Ti6W5Ru (Immm) by r2SCAN meta-GGA → near-Fermi-level density of states (DOS, window half-width ≈ 0.4 eV) 1.241 states/eV per atom
Ge6 Hf1 Ni6 (P6/mmm), +1.5% biaxial strain in the (0001) plane by r2SCAN+SOC → near-Fermi-level density of states (DOS, window half-width ≈ 0.4 eV) 0.548 states/eV per atom, E(ε) − E(0) 5.372 meV atom⁻¹, avg. in-plane stress (+ = tension) 4.274 GPa
Se5 Ta1 (Cmcm) by DFT-LDA → near-Fermi-level density of states (DOS, window half-width ≈ 0.4 eV) 0.360 states/eV per atom
Pd2 Pt1 Sn1 (P4/mmm) by DFT (PBEsol) → near-Fermi-level density of states (DOS, window half-width ≈ 0.4 eV) 0.357 states/eV per atom
Nb2 O5 Sr1 (Cmmm) by LDA+U → near-Fermi-level density of states (DOS, window half-width ≈ 0.4 eV) 0.217 states/eV per atom
Fe1 Mn1 Ni9 Pt1 (P4mm) by WC → near-Fermi-level density of states (DOS, window half-width ≈ 0.4 eV) 1.148 states/eV per atom, spin polarization near the Fermi level -32.89 %, largest single-site spin moment (m<sub>max</sub>) 3.268 Bohr magnetons
Co1 Fe1 Ru4 Sc6 (P4/mmm) by optB88-vdW → near-Fermi-level density of states (DOS, window half-width ≈ 0.4 eV) 0.838 states/eV per atom, spin polarization near the Fermi level -23.01 %, largest single-site spin moment (m<sub>max</sub>) 1.415 Bohr magnetons
Al6 Ta1 V1 (Cmmm), +2% biaxial strain in the (010) plane, other dimensions held by DFT (PBEsol) → near-Fermi-level density of states (DOS, window half-width ≈ 0.4 eV) 0.275 states/eV per atom, E(ε) − E(0) 12.43 meV atom⁻¹, avg. in-plane stress (+ = tension) 6.322 GPa
C14 Laves phase TiCr<sub>2</sub> by HISS → near-Fermi-level density of states (DOS, window half-width ≈ 0.4 eV) 0.409 states/eV per atom
Cr1 Ni12 Sn3 (P4/mmm) by DFT (PBEsol) → near-Fermi-level density of states (DOS, window half-width ≈ 0.4 eV) 0.829 states/eV per atom, spin polarization near the Fermi level 27.63 %, largest single-site spin moment (m<sub>max</sub>) 1.582 Bohr magnetons
Ag1 Ni1 Sn6 (P3) by r2SCAN meta-GGA → near-Fermi-level density of states (DOS, window half-width ≈ 0.4 eV) 0.424 states/eV per atom, total-energy difference E − E(ordered R-3) 14.98 meV atom⁻¹
B4 Fe4 Pd1 Pt1 (P4/m), spins ferromagnetic by HISS → near-Fermi-level density of states (DOS, window half-width ≈ 0.4 eV) 0.244 states/eV per atom, spin polarization near the Fermi level -44.53 %, largest single-site spin moment (m<sub>max</sub>) 2.960 Bohr magnetons